monoclinic YIn₃S₆ (P2₁/m, monoclinic), Fe_In center, site 2e at 0.98 0.25 0.7 by HSE06 -> (3+/0) CTL above the VBM 0.33 eV, (3+/0) CTL below the CBM 1.64 eV